Computed values

We ran RPBE on diffusion of the interstitial B along the Σ5 (210)[001] symmetric tilt grain boundary in L12 Al3Sc (remark: not checked against measurements) and found that its segregation energy relative to the same defect in bulk Al3Sc (negative = favourable) is -0.71 eV.